DFT results

SiH2(NHtBu)2 adsorbed on a free monolayer of h-BN, intact molecule, surface coverage 0.74 nm^-2 by r2SCAN+rVV10 => d_min(H_ads···B_surf), nonbonded 2.67 Å, largest change in Si-N bond length on adsorption -0.011 Å